First-principles data

Formula, Symmetry, Functional, Remark, E_f [eV per atom]
Cr₂CdC, R3m, LDA, doubtful: it includes the strain energy of another functional's geometry, 0.10
B2AsN, R3m, PBEsol, -, 0.01
Ta₂NbGa₂, P4/mbm, r²SCAN, -, -0.37
Mg₂Ga₂O₂Se₃, P-3m1, optPBE-vdW, -, -1.43